Calculated properties

Crystal	System	Functional	Remark	Quadrupole coupling C_Q of ⁶⁷Zn [MHz]
amorphous InGaZnO4	Zn atom (bonded to 4 O; 3.73 Å from the defect) at an O vacancy holding one H (charge -1; as H on metal; the missing O was bonded to 2 Ga and 2 Zn; nearest metals Zn at 2.0 Å, Ga at 2.0 Å, Zn at 2.0 Å, Ga at 2.4 Å and Zn at 3.3 Å)	LAK on r2SCAN geometries	such values missed their lab check; a learned potential made the glass; metals trap two of the electrons, and in HSE06 such forms are almost never as stable as charge +1	-18.1